First-principles data

monolayer PtSe2 on a polar monolayer of CuBiP2Se6, √3×√3 on 1×1 cells, rotated by 30°, the polar layer strained to fit, as the polar layer's dipole switches from away from PtSe2 to toward it; HSE06-D3(BJ) on r2SCAN+rVV10 geometries (remark: not checked against measurements); shift of the electrostatic potential in the vacuum above relative to that in the vacuum below: 0.530 V
GaSe-prototype AlTe (one layer) over a polar α-In₂Se₃-prototype In₂S₃ monolayer, 1×1 on 1×1 cells, the polar layer strained to fit, as the polar layer's dipole switches from away from GaSe-type AlTe to toward it; optB86b-vdW (remark: not checked against measurements; rough, as the gap is nearly or fully closed); shift of the electrostatic potential in the vacuum above relative to that in the vacuum below: 2.094 V; change in the mean electrostatic potential at GaSe-type AlTe's atoms relative to the polar layer's: 0.864 V
GaSe-prototype InTe (one layer) over a polar α-In₂Se₃-prototype Ga₂Se₃ monolayer, √3×√3 on 2×2 cells, rotated by 30°, the polar layer strained to fit, as the polar layer's dipole switches from away from GaSe-type InTe to toward it; rev-vdW-DF2 (remark: not checked against measurements); shift of the electrostatic potential in the vacuum above relative to that in the vacuum below: 2.101 V; change in the mean electrostatic potential at GaSe-type InTe's atoms relative to the polar layer's: 0.980 V
single-layer SnS₂ stacked on polar single-layer CuBiP₂S₆, commensurate √3×√3 on 1×1 cells, rotated by 30°, strain applied to the polar layer, as its dipole turns from pointing away from SnS₂ to pointing at it; HSE06-D3(BJ) on r2SCAN+rVV10 geometries (remark: not checked against measurements); shift of the electrostatic potential in the vacuum above relative to that in the vacuum below: 0.645 V